## hexagonal HfBeB (space group P-6m2)
GGA-PBE results
net spin moment: 0.00 μB/atom

## rhombohedral Ra2P2S6 (space group R-3m)
r2SCAN+rVV10 results
net spin moment: 0.00 μB/atom

## Zr2NCl2 (space group R-3m)
r2SCAN+rVV10 results
net spin moment: 0.00 μB/atom

## tetragonal Mg6GeN2S (space group P4/mmm)
HSE results
net spin moment: 0.00 μB/atom

## ZnSnSb2 (space group I-42d)
r²SCAN results
net spin moment: 0.00 μB/atom

## orthorhombic LiGaF4 (space group Cmmm)
r2SCAN+U results
net spin moment: 0.00 μB/atom

## monoclinic PbBeSiO4 (space group Cm)
r²SCAN results
net spin moment: 0.00 μB/atom

## tetragonal Cu2AlBS4 (space group I-4)
r²SCAN results
net spin moment: 0.00 μB/atom

## tetragonal Li2Sr2Hg (space group I4/mmm)
r²SCAN results
net spin moment: 0.00 μB/atom

## trigonal Li2ZrN2 (space group P-3m1)
r2SCAN+rVV10 results
net spin moment: 0.00 μB/atom

## orthorhombic Mg2IrH3 (space group Cmc2_1)
r2SCAN+rVV10 results
net spin moment: 0.00 μB/atom

## tetragonal Y5Se4 (space group I4/m)
GGA-PBEsol results
net spin moment: 0.00 μB/atom